r²SCAN gives Zr substituting for Sc in ScNb2Al (space group P4/mmm) (1 in 8) a DOS near EF (about ±0.4 eV) of 0.819 states/eV per atom.